At the r²SCAN level, MgGeO3 in C2/m shows a formation energy per atom of -2.26 eV atom⁻¹. When MgGeO3 (phase not stated) is measured, the formation enthalpy is -1208.3 kJ/mol (298 K).